With GGA-PBEsol, we obtain for Zr2Ti2C3N (space group R-3m) an enthalpy of formation of -1.13 eV atom⁻¹.